Computed values

Within r2SCAN+rVV10, Ge2As2Se5 [#164] is found to have a magnetic moment of 0.00 μB per atom.

CaIn2Bi [#123] was studied in r2SCAN+rVV10, where its magnetic moment equals 0.00 μB per atom.

ScTi [#57] was studied in r2SCAN meta-GGA, where its magnetic moment equals 0.00 μB per atom.

Within r2SCAN meta-GGA, Pd13Sn2 [P-1] is found to have a magnetic moment of 0.00 μB per atom.

Within r2SCAN meta-GGA, CaYRuH6 [#216] is found to have a magnetic moment of 0.00 μB per atom.

Rh2Zn3Sn2 [P63/mmc] was studied in r2SCAN meta-GGA, where its magnetic moment equals 0.00 μB per atom.

Cu32MgHg15O64 [#82] was studied in DFT (PBEsol), where its magnetic moment equals 0.00 μB per atom.

Within r2SCAN+U, MnHfF6 [Fm-3m] is found to have a magnetic moment of 0.00 μB per atom.

KInMo6S6 [P-6] was studied in r2SCAN meta-GGA, where its magnetic moment equals 0.00 μB per atom.

Mn2Cr3O12 [P21/c] was studied in r2SCAN+U, where its magnetic moment equals 0.00 μB per atom.

Within r2SCAN+rVV10, Cs2Pd2Cd [R-3m] is found to have a magnetic moment of 0.06 μB per atom.

ZrNbO4F [P2221] was studied in HSEsol, where its magnetic moment equals 0.00 μB per atom.

Mg2CdWO6 [P21] was studied in r2SCAN meta-GGA, where its magnetic moment equals 0.00 μB per atom.

Pd2ZrSn [Fm-3m] was studied in r2SCAN meta-GGA, where its magnetic moment equals 0.00 μB per atom.

Within r2SCAN+rVV10, TlAgHgSe3 [#8] is found to have a magnetic moment of 0.00 μB per atom.

AgSi31B16P16 [#5] was studied in r2SCAN meta-GGA, where its magnetic moment equals 0.02 μB per atom.